Simulation summary

## diamond-cubic Ge (Fd-3m)
PBEsol results
N(E) within ~0.4 eV of EF: 0.047 states/eV per atom